Computed values

crystal	case	theory	remark	result
β-Si3N4(0001) with 6.0 NH2 and 6.0 NH per nm², then modified (added HF: 1.3 per nm²)	recoil ejection of HF from the surface, kick along the outward normal to the group HF as a whole, which has no covalent bonds to the surface and whose F lies 0.94 Å below the highest atom, 1.50 nm² cell at 0 K	r2SCAN molecular dynamics	not checked against measurements; may be off, as the trajectory didn't conserve energy well; the threshold for a recoil of one of its atoms alone could be quite different	threshold recoil energy 1.48 eV; ratio of the threshold recoil energy to the frozen-atom removal energy 0.98
initially clean Mo(110) surface with S at a coverage of 1.2 × 10¹⁴ cm⁻²	recoil ejection of S from the surface, S recoil perpendicular to and away from the surface, outermost site, 4 S–Mo surface bonds, cell area 0.84 nm², 0 K	r2SCAN molecular dynamics	this method missed its lab check on differences between elements' cohesive energies	threshold recoil energy 6.58 eV; ratio of the threshold recoil energy to the frozen-atom removal energy 1.04
surface of amorphous InGaZnO₄, initially bare, with 1.7 HBr per nm² added	recoil ejection of Br from the surface, momentum imparted along the outward normal to Br lying 0.52 Å below the uppermost atom and held to the surface by 1 Br-Ga bond, 1.16 nm² surface cell at 0 K	r2SCAN molecular dynamics	not checked against measurements; a learned potential made the glass	threshold recoil energy 4.86 eV; ratio of the threshold recoil energy to the frozen-atom removal energy 1.23
bare InP(110)	recoil ejection of P from the surface, kick 50° from the outward normal at a random open azimuth to the P atom, which has 3 P-In bonds to the surface and lies 0.01 Å below the highest atom, 1.47 nm² cell at 0 K	r2SCAN molecular dynamics	not checked against measurements; it probably has to squeeze past another atom	threshold recoil energy 6.79 eV; ratio of the threshold recoil energy to the frozen-atom removal energy 1.25
initially bare Al(110), then modified (added Cl: 6.7 per nm²)	recoil ejection of Cl from the surface, kick along the outward normal to the Cl atom, which has 1 Cl-Al bond to the surface and is outermost, 0.90 nm² cell at 0 K	r2SCAN molecular dynamics	this method missed its lab check on differences between elements' cohesive energies; the fragment may still share charge with the slab where its flight was stopped	threshold recoil energy 4.79 eV; ratio of the threshold recoil energy to the frozen-atom removal energy 1.29
amorphous HfO2 with 6.7 OH per nm², then modified (OH replaced by Cl: 5.0 per nm²)	recoil ejection of HfCl from the surface, kick along the outward normal to the group HfCl as a whole, which has 3 Hf-O and 2 Hf-Cl bonds to the surface and whose Hf lies 2.36 Å below the highest atom, 1.19 nm² cell at 0 K	r2SCAN molecular dynamics	not checked against measurements; may be off, as the trajectory didn't conserve energy well; a learned potential made the glass; the threshold for a recoil of one of its atoms alone could be quite different	threshold recoil energy (at which the Hf leaves as HfClO(OH)) 12.6 eV
initially clean TiN(100) with 11.2 O atoms added per nm²	recoil ejection of Ti from the surface, surface-normal outward recoil, Ti with 1 Ti-N / 4 Ti-O bonds to the surface, 0.42 Å below the topmost atom, lateral cell 0.71 nm², 0 K	r2SCAN molecular dynamics	not checked against measurements; the free atom's calculated spin isn't the real one's	threshold recoil energy 22.5 eV; ratio of the threshold recoil energy to the frozen-atom removal energy 1.22
rearranged form of fluorinated β-Ga2O3(010), with terminal F and bridging F	recoil ejection of O from the surface, outward normal impulse on the oxygen atom, bound to the surface via 4 gallium neighbors and recessed 3.01 Å from the highest atom, 1.37 nm² simulation cell at 0 K	r2SCAN molecular dynamics	not checked against measurements; it probably has to squeeze past another atom	threshold recoil energy 11.3 eV; ratio of the threshold recoil energy to the frozen-atom removal energy 1.36